{"compound": "TiO2 glass", "system": "reaction Ti-O + NH3 → Ti-NH2 + H-O of one molecule with one Ti-O bond, at one 2.02 Å bond picked as typical, with the attacked Ti bonded to 6 O, and the leaving O to 3 Ti at angles of 109° and 129° to the bond, at the transition state", "method": "r2SCAN+rVV10", "remark": "a learned potential made the glass; other bonds change too; the attacked bond doesn't fully break", "QTAIM charge of the attacked Ti center [e]": 2.25, "net atomic charge of the leaving O from Bader analysis [e]": -1.23, "Bader effective charge of the N atom originating from the molecule [e]": -1.36, "Bader charge on the transferred H atom [e]": 0.61}